formula & symmetry & theory & n_PBEsol & optical birefringence from the PBEsol functional \\
\hline
KAgPdO2 & Cmcm & PBEsol, on the structure from HSE06, of the electrons alone & 2.477 & 0.694 \\
monoclinic Cs2CaCoO4 & P2_1/m & PBEsol, on the structure from r²SCAN+U, of the electrons alone, at long wavelengths & 2.110 & 0.240 \\